First-principles data

Within r²SCAN, V_O near the a-La2O3/a-SiO2 interface (6.0 Å from interface 1 in a-SiO2, coordinated by 2 Si) (remark: one site in one model; one charge is only metastable; the same calculation in HSE06 missed its lab check) is found to have a transition level above valence band of amorphous La2O3 (+2/+1) of -0.11 eV, a transition level above valence band of amorphous La2O3 (+2/0) of -0.38 eV, a transition level above valence band of amorphous La2O3 (+1/0) of -0.64 eV, a transition level above valence band of amorphous La2O3 (0/-1) of 5.34 eV and a transition level above valence band of amorphous La2O3 (0/-2) of 4.48 eV.